Computed values

monoclinic HfO2 (#14), titanium interstitial, μ_tot(q = 0) = 0 μB, μ_tot(q = -1) = 1 μB by DD-r2SCAN (remark: the spin is unsure; a lower electronic state was found; the host also self-traps holes; such values missed their lab check) => photoluminescence linewidth at 0 K for recombination of a valence-band hole with the defect in charge state -1 0.41 eV
β-Si3N4 (#176), nitrogen vacancy neighboring a magnesium-for-silicon substitution, N site with Si coordination number 3 and average bond distance 1.73 Å, supercell moment 0 μB for charge -1, 1 μB for charge -2 by HSE06 (remark: such values missed their lab check) => photoluminescence linewidth at 0 K for recombination of a valence-band hole with the defect in charge state -2 0.54 eV
4H-SiC, platinum interstitial, μ_tot(q = -1) = 1 μB, μ_tot(q = -2) = 0 μB by r2SCAN (remark: such values missed their lab check) => photoluminescence linewidth at 0 K for recombination of a valence-band hole with the defect in charge state -2 0.39 eV
Si, manganese at a substitutional site, μ_tot(q = 0) = 3 μB, μ_tot(q = -1) = 4 μB by HSE06 (remark: may be a broken-symmetry spin state; such values missed their lab check) => photoluminescence linewidth at 0 K for recombination of a conduction-band electron with the defect in charge state 0 0.10 eV, photoluminescence linewidth at 0 K for recombination of a valence-band hole with the defect in charge state -1 0.10 eV